DFT results

Q: What does r2SCAN+SOC give for a tetragonal Ir2HfSc(1 1 0) slab (No. 123) (slab thickness = 4.4 Å) (remark: doubtful: it includes the strain energy of another functional's geometry)?
A: The γ_surf is 1.87 J/m².

Q: What does DFT (r2SCAN) give for the (11-20) surface of TiPo (P63/mmc) (3.7 Å film)?
A: The γ_surf is 0.35 J/m².

Q: What does r2SCAN+SOC give for a tetragonal AlAg2(1 0 0) slab (No. 129) (slab thickness = 5.7 Å)?
A: The γ_surf is 0.91 J/m².

Q: What does hybrid DFT (HSE06) give for a rhombohedral GaTi2C(11-20) slab (No. 166) (slab thickness = 6.1 Å) (remark: doubtful: it includes the strain energy of another functional's geometry)?
A: The γ_surf is 2.66 J/m².

Q: What does hybrid DFT (HSE06) give for the (10-10) surface of CaPd4Ga2Al (R-3m) (6.2 Å film) (remark: doubtful: it includes the strain energy of another functional's geometry)?
A: The γ_surf is 1.25 J/m².

Task: estimate the hybrid DFT (HSE06) result for a hexagonal CuSrP(11-20) slab (No. 187) (slab thickness = 6.1 Å) (remark: doubtful: it includes the strain energy of another functional's geometry).
Answer: γ_surf 0.96 J/m²

Q: What does SevenNet-0 (machine-learned potential) give for a monoclinic SrTeO4(0 0 1) slab (No. 15) (slab thickness = 6.2 Å)?
A: The γ_surf is 0.78 J/m².

Q: What does DFT (r2SCAN) give for a hexagonal In3Pd2PtY3(10-10) slab (No. 189) (slab thickness = 19.7 Å)?
A: The γ_surf is 1.35 J/m².

Q: What does SOGGA give for the (100) surface of Ti3Ta (Imm2) (4.2 Å film) (remark: doubtful: it includes the strain energy of another functional's geometry)?
A: The γ_surf is 2.31 J/m².

Task: estimate the SevenNet-l3i5+D3(BJ) (machine-learned potential) result for a tetragonal GaCo2Nb2Sb(1 1 0) slab (No. 122) (slab thickness = 4.1 Å).
Answer: γ_surf 2.12 J/m²

Task: estimate the DFT (r2SCAN) result for a rhombohedral GaAgTe2(11-20) slab (No. 160) (slab thickness = 8.9 Å).
Answer: γ_surf 0.12 J/m²

Task: estimate the PET-OMAD-S (machine-learned potential) result for a monoclinic InCd2CuSe4(0 1 0) slab (No. 8) (slab thickness = 10.5 Å).
Answer: γ_surf 0.32 J/m²

Q: What does HSE03+SOC give for the (110) surface of HfTi2C2N (I4mm) (8.8 Å film) (remark: doubtful: it includes the strain energy of another functional's geometry)?
A: The γ_surf is 1.44 J/m².

Task: estimate the DFT-PBEsol result for a FeB-type ZrGe(1 1 0) slab (slab thickness = 6.8 Å).
Answer: γ_surf 1.70 J/m²

Task: estimate the hybrid DFT (HSE06) result for a cubic RhLaSi(0 0 1) slab (No. 198) (slab thickness = 12.7 Å) (remark: doubtful: it includes the strain energy of another functional's geometry).
Answer: γ_surf 1.44 J/m²

Q: What does HSE12 give for a tetragonal AlAg4Sc5(1 1 0) slab (No. 123) (slab thickness = 9.6 Å) (remark: doubtful: it includes the strain energy of another functional's geometry)?
A: The γ_surf is 1.31 J/m².